Computed values

| formula | symmetry | theory | calculated band gap [eV] |
|---|---|---|---|
| C1 N4 Nb4 Ti1 | R3m | HSE06 | 0.00 |